Simulation summary

- tricarbonyl(2,3-dimethylbutadiene)ruthenium adsorbed on Mo(110), with half a layer of O in threefold hollows (2×1), coverage 0.89 per nm², intact: r2SCAN+rVV10 (remark: at best metastable, as a reacted form is lower in r2SCAN+rVV10) d_min(C_ads-Mo_surf) 2.17 angstrom, d_min(O_ads-Mo_surf) 2.13 angstrom, largest change in C–O bond distance upon adsorption 0.182 angstrom, largest change in Ru–C bond distance upon adsorption 0.117 angstrom, largest-magnitude change in C-C bond length on adsorption (signed) -0.034 angstrom